WRu2Ni (P4/mmm), neutral Ni vacancy, 32-atom cell / r²SCAN / average nearest-neighbor outward relaxation at the defect site -0.016 angstrom / largest displacement of a host atom 0.036 angstrom